{"compound": "Mg2TiSnO6", "space_group": "R3, rhombohedral", "method": "MACE-MPA-0 (machine-learned potential)", "shear sound speed (polycrystalline) [km s⁻¹]": 4.042, "Debye temperature from elastic constants [K]": 599.7}
{"compound": "In2Ga3N5", "space_group": "C2", "method": "PBEsol", "ρ [g/cc]": 6.565, "nearest-neighbor distance averaged over all atoms [angstrom]": 1.991, "lattice parameter a [angstrom]": 10.41, "unit-cell parameter b [angstrom]": 4.699, "c lattice constant [angstrom]": 7.375, "interaxial angle β in the conventional cell [degrees]": 134.5}
{"compound": "L12 MnPt3 (111) surface", "space_group": "Pm-3m, cubic", "system": "6.7 Å film", "method": "PBE", "electronic DOS in a window of about ±0.2 eV centered on the Fermi energy [states/eV per atom]": 1.104, "near-E_F spin polarization [%]": 4.16, "highest spin moment of any atom [μ_B]": 3.887}
{"compound": "MgHg2S2Se (11-20) surface", "space_group": "P3m1, trigonal", "system": "4.2 Å film", "method": "PBE", "remark": "doubtful: it includes the strain energy of another functional's geometry", "specific surface energy [J m-2]": 0.2}